Crystal & Space group & System & Theory & Strain energy per atom [meV per atom] & Mean in-plane stress σ$_{∥}$ (positive = tensile) [GPa] \\
\hline
Ca1 Mg1 O2 & R$\bar{3}$m, rhombohedral & +1% (11$\bar{2}$0) biaxial strain & rigid-ion Morse (force field) & 1.635 & 2.247 \\